We ran Hartree-Fock on Hg1 Se2 Te3 Zn4 in #160 (-1.2% axial strain in the [11-20] direction) and found that its energy relative to the unstrained cell is 0.866 meV/atom and its uniaxial stress, positive in tension is -0.780 GPa.
We ran PBEsol on Ca2 H5 Ir1 in #107 and found that its elastic constant C13 is 27.19 GPa, its elastic constant C33 is 112.8 GPa, its elastic constant C44 is 36.35 GPa, its Poisson's ratio (Hill average) is 0.214, its longitudinal speed of sound in a polycrystal is 4.603 km/s and its transverse speed of sound in a polycrystal is 2.778 km/s.
We ran HSE06 on Al3 Ga1 Mo4 Zr4 in #38 (ε_biax = -2.4% in the (001) plane) and found that its volume is 17.4 Å³/atom.
We ran WC on Ni1 Pt1 Sc1 Sn1 in #216 and found that its volume is 16.3 Å³/atom.
We ran HSE06 on Al3 Mo4 in #191 (at the lattice parameters of Nb₄Al₃) (remark: doubtful: the average over energy may be far from the value at the Fermi level itself, and can even change the other way) and found that its density of states within about 0.2 eV of the Fermi level is 0.524 states/eV per atom.
When B19 WIr in Pmma (+0.75% biaxial strain in the (100) plane) is calculated with PBEsol (remark: without LO-TO splitting), the highest zone-center phonon is 185 cm-1.
We ran PBEsol on In1 S1 Te1 Y1 in #160 and found that its electron effective mass is 0.65 m_e.
We ran HSE06+BSE on LaVO₄ (lanthanum orthovanadate) in #125 (under 3 GPa) (remark: doubtful) and found that its binding energy of the lowest direct exciton is 1.238 eV, its energy of the lowest bright exciton is 3.579 eV and its refractive index at 589 nm with excitons is 2.252.
When Hg1 Mg1 S2 in #166 is calculated with PET-OMat-S+D3(BJ) (machine-learned potential) (remark: without LO-TO splitting), the highest zone-center phonon is 373 cm-1.
When Au1 Mo1 Zr2 in #225 is calculated with r2SCAN, the lowest optical phonon at the zone centre (negative if imaginary) is 124.7 cm⁻¹.
We ran LDA on Ga1 K3 O8 P2 in #12 and found that its electron effective mass is 0.54 m_e.
When In4BAs4Sb in R3m is calculated with r2SCAN, the density of states within about 0.2 eV of the Fermi level is 0.067 states/eV per atom.
We ran LDA on Na2MoOBr5 in I4mm (remark: not the ground state) and found that its largest spin moment on one atom is 0.844 μB.
We ran SevenNet-l3i5 (machine-learned potential) on Hf2 Mo1 N6 Zr3 in #189 and found that its formation energy is -1.43 eV/atom.
We ran PBEsol on Ti2AuZn in I4/mmm (on the lattice of Ti2PdZn) and found that its resistivity times mean free path, ρλ (in the basal plane) is 5.260 10⁻¹⁶ Ω m² and its resistivity times mean free path, ρλ (along c) is 13.18 10⁻¹⁶ Ω m².
We ran WC on Mg1 Te4 Zn3 in #38 and found that its volume is 30.0 Å³/atom.
When N3 Ti2 Y1 in #139 is calculated with PBEsol, the volume is 11.0 Å³/atom.
We ran PBEsol on Hg1 Sn1 Sr1 in #186 (-2% axial strain in the [0001] direction) (remark: without LO-TO splitting) and found that its highest zone-center phonon is 143 cm-1.
When Br3 Cl1 K1 Pd1 Tl1 in #6 is calculated with SCAN+rVV10, the energy of mixing from Tl2PdClBr3 and K2PdClBr3 in the Amm2 structure is 1.502 meV/atom.
We ran r2SCAN on Mn₃GaN (manganese gallium nitride) in #115 (at the lattice parameters of Mn₃AgN) and found that its magnetic moment is 0.00 μB/atom.
We ran r2SCAN on Cu2 Ta1 Ti1 in #10 (remark: doubtful: it includes the strain energy of another functional's geometry) and found that its formation energy is 0.23 eV/atom.
We ran PBEsol on As1 Pt2 in #139 and found that its density is 15.11 g/cm³, its mean distance to the nearest neighbour is 2.580 Å, its lattice constant a is 3.869 Å, its lattice constant c is 6.830 Å and its mean distance from the Pt site to its 9 nearest neighbours is 2.742 Å.
When C1 S3 Sc4 in #139 is calculated with r2SCAN, the resistivity at 300 K is 35.3 μΩ cm.
When Ag2 Ge1 Hg1 S2 Se1 Te1 in #1 is calculated with MACE-MPA-0 (machine-learned potential), the lowest optical phonon at the zone centre (negative if imaginary) is 20.03 cm⁻¹.